Simulation summary

formula & space group & method & volume [Å³/atom] \\
\hline
rhombohedral ordered RbAu$_3$Si$_{0.5}$Ge$_{0.5}$ & R3m & PET-OMat-S (machine-learned potential) & 24.8 \\